DFT results

LDA run on Hf2RuNiSi2 (R-3m, no. 166), at 3 GPa (remark: doubtful) finished: density of states within about 0.2 eV of the Fermi level = 0.287 states/eV per atom